DFT results

Crystal	Symmetry	System	Functional	Result	experiment
Nd2O2Se	P-3m1	-	GGA-PBEsol	cell parameter a 3.919 angstrom; cell length c 6.921 angstrom; D_calc 7.206 g/cm³; ⟨dNN⟩ 2.457 angstrom	a = 3.975, c = 6.985 Å (hexagonal La2O3 type)
VWN₂Se₂	P4/mmm	under biaxial strain of +3% in the (001) plane	PBE+D3(BJ)	cell parameter a 4.150 angstrom; cell length c 5.121 angstrom; D_calc 7.921 g/cm³; ⟨dNN⟩ 2.237 angstrom; min. Se–1NN distance 2.560 angstrom; distance from selenium to the furthest atom in its first coordination sphere 2.935 angstrom	-